Calculated properties

GGA-PBE predicts that ditungsten nitride in #141 has an electronic density of states near the Fermi level (within about 0.2 eV) of 0.573 states/eV per atom. r2SCAN meta-GGA gives rorisite (CaFCl) in P4/nmm a directionally averaged hole effective mass (harmonic mean) of 7.045 mₑ.